{"formula": "hexagonal CaAs (calcium arsenide)", "sg": "P-62m", "xc": "r2SCAN+rVV10", "calculated density [g cm⁻³]": 3.68, "energy relative to the most stable decomposition products [meV per atom]": -35, "cohesive energy per atom [eV per atom]": 3.94}
{"formula": "tetragonal CdZn4O5 (cadmium zinc oxide)", "sg": "I-4m2", "xc": "r2SCAN meta-GGA", "calculated density [g cm⁻³]": 5.99, "energy relative to the most stable decomposition products [meV per atom]": 38, "cohesive energy per atom [eV per atom]": 3.64}
{"formula": "AgNbS2", "sg": "P63/mmc", "xc": "r2SCAN+rVV10", "calculated density [g cm⁻³]": 5.83, "energy relative to the most stable decomposition products [meV per atom]": -12, "cohesive energy per atom [eV per atom]": 4.97, "N(E_F) [per eV per atom]": 0.10}
{"formula": "CaTm3Mn4Si4", "sg": "P4mm", "xc": "r2SCAN meta-GGA", "calculated density [g cm⁻³]": 6.43, "energy relative to the most stable decomposition products [meV per atom]": 33, "N(E_F) [per eV per atom]": 0.60}
{"formula": "hexagonal intermetallic WRh3", "sg": "P63/mmc", "xc": "r2SCAN meta-GGA", "calculated density [g cm⁻³]": 14.56, "energy relative to the most stable decomposition products [meV per atom]": -47, "cohesive energy per atom [eV per atom]": 6.35, "N(E_F) [per eV per atom]": 0.77}
{"formula": "orthorhombic intermetallic MnNi5", "sg": "Cmmm", "xc": "r2SCAN meta-GGA", "calculated density [g cm⁻³]": 8.80, "energy relative to the most stable decomposition products [meV per atom]": 7, "cohesive energy per atom [eV per atom]": 4.54, "N(E_F) [per eV per atom]": 0.63}
{"formula": "LuPdAl", "sg": "P-62m", "xc": "r2SCAN meta-GGA", "calculated density [g cm⁻³]": 9.03, "energy relative to the most stable decomposition products [meV per atom]": 16, "cohesive energy per atom [eV per atom]": 4.91, "N(E_F) [per eV per atom]": 0.57}
{"formula": "tetragonal strontium selenate", "sg": "I41/a", "xc": "r2SCAN+rVV10", "calculated density [g cm⁻³]": 4.66, "energy relative to the most stable decomposition products [meV per atom]": -139, "cohesive energy per atom [eV per atom]": 4.58, "measured": "SrSeO4 (P21/c): density 4.25 g/cm³"}
{"formula": "GaAlP2", "sg": "P-4m2", "xc": "r2SCAN meta-GGA", "calculated density [g cm⁻³]": 3.23, "energy relative to the most stable decomposition products [meV per atom]": 4, "cohesive energy per atom [eV per atom]": 3.93}
{"formula": "tetragonal NaPb4S5 (sodium lead sulfide)", "sg": "I4/m", "xc": "r2SCAN+rVV10", "calculated density [g cm⁻³]": 6.78, "energy relative to the most stable decomposition products [meV per atom]": 11, "cohesive energy per atom [eV per atom]": 3.61, "N(E_F) [per eV per atom]": 0.36}
{"formula": "NiAs-type MnSe", "sg": "P63/mmc", "xc": "r2SCAN meta-GGA", "calculated density [g cm⁻³]": 5.63, "energy relative to the most stable decomposition products [meV per atom]": 14, "cohesive energy per atom [eV per atom]": 3.80, "measured": "MnSe (Fm-3m): density 5.45 g/cm³; MnSe (α, Fm-3m): cohesive energy 697.9 kJ/mol (0 K, mass spectrometry)"}
{"formula": "orthorhombic CaBeO2 (calcium beryllium oxide)", "sg": "P212121", "xc": "r2SCAN meta-GGA", "calculated density [g cm⁻³]": 3.34, "energy relative to the most stable decomposition products [meV per atom]": 161, "cohesive energy per atom [eV per atom]": 5.83}
{"formula": "tetragonal Hf4Fe4Ge7 (hafnium iron germanide)", "sg": "I4/mmm", "xc": "r2SCAN meta-GGA", "calculated density [g cm⁻³]": 10.43, "energy relative to the most stable decomposition products [meV per atom]": 10, "cohesive energy per atom [eV per atom]": 5.19, "N(E_F) [per eV per atom]": 0.43}
{"formula": "monoclinic intermetallic Sr2Ir2In", "sg": "C2/c", "xc": "r2SCAN meta-GGA", "calculated density [g cm⁻³]": 9.01, "energy relative to the most stable decomposition products [meV per atom]": 10, "cohesive energy per atom [eV per atom]": 4.49, "N(E_F) [per eV per atom]": 0.53}
{"formula": "barite-type barium manganate", "xc": "r2SCAN meta-GGA", "calculated density [g cm⁻³]": 4.67, "energy relative to the most stable decomposition products [meV per atom]": -19, "measured": "density 4.85 g/cm³ (298 K)"}
{"formula": "Fe2Ni3", "sg": "C2/m", "xc": "r2SCAN meta-GGA", "calculated density [g cm⁻³]": 8.65, "energy relative to the most stable decomposition products [meV per atom]": 41, "cohesive energy per atom [eV per atom]": 4.72, "N(E_F) [per eV per atom]": 0.66}
{"formula": "rhombohedral InZr4Se8 (indium zirconium selenide)", "sg": "R-3m", "xc": "r2SCAN+rVV10", "calculated density [g cm⁻³]": 5.15, "energy relative to the most stable decomposition products [meV per atom]": 21, "cohesive energy per atom [eV per atom]": 5.13, "N(E_F) [per eV per atom]": 0.32}
{"formula": "hexagonal intermetallic LiCaSn", "sg": "P-6m2", "xc": "r2SCAN meta-GGA", "calculated density [g cm⁻³]": 3.67, "energy relative to the most stable decomposition products [meV per atom]": -2, "cohesive energy per atom [eV per atom]": 2.95, "N(E_F) [per eV per atom]": 0.34}
{"formula": "Mn4Co5Ga", "sg": "R-3m", "xc": "r2SCAN meta-GGA", "calculated density [g cm⁻³]": 8.30, "energy relative to the most stable decomposition products [meV per atom]": 45, "cohesive energy per atom [eV per atom]": 4.10, "N(E_F) [per eV per atom]": 0.70}
{"formula": "smithsonite (ZnCO3)", "sg": "R-3c", "xc": "rev-vdW-DF2", "calculated density [g cm⁻³]": 4.38, "energy relative to the most stable decomposition products [meV per atom]": -84, "measured": "density 4.43 g/cm³ (smithsonite, calcite type, specific gravity)"}
{"formula": "HgPt2Te3", "sg": "P-3m1", "xc": "r2SCAN+rVV10", "calculated density [g cm⁻³]": 10.93, "energy relative to the most stable decomposition products [meV per atom]": -32, "cohesive energy per atom [eV per atom]": 3.81, "N(E_F) [per eV per atom]": 0.20}
{"formula": "Ca4Rh5P5", "sg": "Cmcm", "xc": "r2SCAN+rVV10", "calculated density [g cm⁻³]": 5.58, "energy relative to the most stable decomposition products [meV per atom]": 62, "cohesive energy per atom [eV per atom]": 5.05, "N(E_F) [per eV per atom]": 0.52}
{"formula": "cubic intermetallic Li2HgBi", "sg": "Fm-3m", "xc": "r2SCAN+rVV10", "calculated density [g cm⁻³]": 8.75, "energy relative to the most stable decomposition products [meV per atom]": 7, "cohesive energy per atom [eV per atom]": 2.05, "N(E_F) [per eV per atom]": 0.23}
{"formula": "triclinic Al2CaGe2O8", "sg": "P-1", "xc": "r2SCAN+rVV10", "calculated density [g cm⁻³]": 3.46, "energy relative to the most stable decomposition products [meV per atom]": 77, "cohesive energy per atom [eV per atom]": 5.81}
{"formula": "rhombohedral Ga7Te10 (gallium telluride)", "sg": "R32", "xc": "r2SCAN+rVV10", "calculated density [g cm⁻³]": 5.48, "energy relative to the most stable decomposition products [meV per atom]": -2, "cohesive energy per atom [eV per atom]": 3.11}
{"formula": "monoclinic Cu2SeSnTe3Zn", "sg": "Cm", "xc": "r2SCAN+rVV10", "calculated density [g cm⁻³]": 5.99, "energy relative to the most stable decomposition products [meV per atom]": 42, "cohesive energy per atom [eV per atom]": 3.24}
{"formula": "tetragonal Pr3CdN (praseodymium cadmium nitride)", "sg": "I4/mcm", "case": "nonmagnetic calculation", "xc": "r2SCAN meta-GGA", "calculated density [g cm⁻³]": 7.00, "N(E_F) [per eV per atom]": 0.302}
{"formula": "tetragonal AgMg2GaTe4 (silver magnesium gallium telluride)", "sg": "I-42m", "xc": "r2SCAN meta-GGA", "calculated density [g cm⁻³]": 4.74, "energy relative to the most stable decomposition products [meV per atom]": 14, "cohesive energy per atom [eV per atom]": 2.96}
{"formula": "monoclinic As5Sc6Te", "sg": "C2/m", "xc": "r2SCAN meta-GGA", "calculated density [g cm⁻³]": 5.02, "energy relative to the most stable decomposition products [meV per atom]": 14, "cohesive energy per atom [eV per atom]": 4.97, "N(E_F) [per eV per atom]": 0.20}
{"formula": "rhombohedral GeS4Sb2", "sg": "R3m", "xc": "r2SCAN+rVV10", "calculated density [g cm⁻³]": 4.52, "energy relative to the most stable decomposition products [meV per atom]": 116, "cohesive energy per atom [eV per atom]": 3.34}
{"formula": "TiRuSi", "sg": "Ima2", "xc": "r2SCAN meta-GGA", "calculated density [g cm⁻³]": 6.95, "energy relative to the most stable decomposition products [meV per atom]": -14, "cohesive energy per atom [eV per atom]": 6.14, "N(E_F) [per eV per atom]": 0.31}
{"formula": "B2 AgMg", "xc": "r2SCAN meta-GGA", "calculated density [g cm⁻³]": 6.11, "energy relative to the most stable decomposition products [meV per atom]": -30, "cohesive energy per atom [eV per atom]": 2.51, "N(E_F) [per eV per atom]": 0.27, "measured": "density 6.089 g/cm³ (beta', single crystal, 150 K)"}